Simulation summary

Ga2Al2N3As (Cm), +1.5% uniaxial strain along [001]
functional: GGA-PBE
longest As–X distance (X = first-shell neighbor): 2.309 Å
mean lateral strain ε<sub>lat</sub>: -0.380 %

Cd<sub>2</sub>As<sub>3</sub>I (C2/c), +4.5% (001) biaxial strain
functional: GGA-PBEsol
longest As–X distance (X = first-shell neighbor): 2.736 Å
lattice strain Δd/d<sub>0</sub> of the (001) planes: -3.056 %